formula & symmetry & system & method & remark & result \\
\hline
Y2ZnIn & Fm-3m & (110) surface, 5.1 Å film & DFT (LDA) & doubtful: it includes the strain energy of another functional's geometry & surface energy 1.24 J/m2 \\
Fe2AgAl3 & P4/mmm & (110) surface, 8.1 Å film & DFT-PBEsol & - & surface energy 1.98 J/m2 \\
PtN$_{2}$ & Pa$\bar{3}$ & point defect Pb$_{\mathrm{Pt}}$, 1 of 16 replaced & DFT (r2SCAN) & - & substitution energy 2.94 eV \\
Ti6Al2O & Fm-3m & neutral Ti vacancy, 36-atom cell & DFT (r2SCAN) & - & mean outward shift of the defect site's first shell of neighbours 0.079 Å; largest shift of a host atom 0.079 Å \\
Ge3Si & R3m & - & DFT (LDA) & - & computed widest gap near the Fermi level 0.347 eV; computed gap between filled and empty levels 0.347 eV \\
Sb2SSeTe & - & Ge replacing Sb (site 4 of 6) in a sheet, sublattice concentration 1/18 & PET-OMAD-S (machine-learned potential) & - & substitution energy 0.12 eV \\
Hg3ZnS4 & Cm & (010) surface, 6.1 Å film & hybrid DFT (HSE06) & - & computed band gap 2.03 eV \\
Sr$_{4}$CaBi$_{2}$O$_{2}$ & P4/mmm & - & DFT (r2SCAN) & - & bulk modulus 47 GPa \\